Al8SbAs7 (space group F-43m), H on As's site, an ordered alloy, on the 24g site with 4 Al neighbours at a mean 2.47 Å by r2SCAN with HSE06 band edges (remark: a charge may not be stable) -> lowest value of q among the stable charge states -1 e